DFT results

compound, case, functional, remark, result
[In(C5H5N)(H2O)5]3+ in water, "octahedral, singlet, ligand bound by 1 ring N; ligand, in any protonation state: pyridine", B3LYP-D4/C-PCM with 12 explicit outer waters, -, mean bond length from In to the ligand's ring N 2.249 Å; mean bond length from In to water 2.199 Å; number of hydrogen bonds donated to the outer waters 10; number of hydrogen bonds accepted from the outer waters 1
[In(C3H4N2)(OH)(H2O)4]2+ in water, "octahedral, singlet, ligand bound by 1 ring N, protonated at ring N; ligand, in any protonation state: pyrazole", B3LYP-D4/C-PCM with 12 explicit outer waters, a structure keeps a stray imaginary mode, mean bond length from In to the ligand's ring N 2.235 Å; mean bond length from In to hydroxide 2.114 Å; mean bond length from In to water 2.226 Å; number of hydrogen bonds donated to the outer waters 10; number of hydrogen bonds accepted from the outer waters 2